First-principles data

At the r2SCAN+rVV10 level, the band of the Si-H stretch of SiH bonded to three C (2 modes per cell) at the reacting site before the step H* + H* → H2(g) (at two neighbouring atoms of a step's edge (Si-H and Si-H); with very narrow terraces) on H-capped, bilayer-stepped (000-1) surface of the 4H polytype of SiC (lateral cell size 2.6 nm²) shows a mean length of the bonds involved in the stretch of 1.496 Å and a longitudinal interatomic force constant (Cartesian IFC) of the bond of 14.9 eV/Å².